DFT results

vdW-DF-C09 predicts that fluorite-type lanthanum dihydride has a density of states within about 0.4 eV of the Fermi level of 0.298 states/eV per atom.

hybrid DFT (HSE06) predicts that L10 IrMn (space group P4/mmm, tetragonal) (under +5.4% shear between [110] and [001]) has a density of states within about 0.4 eV of the Fermi level of 0.775 states/eV per atom, a largest spin moment on one atom of 4.173 μB, an energy relative to the unstrained cell of 15.14 meV/atom and a shear stress of 6.205 GPa.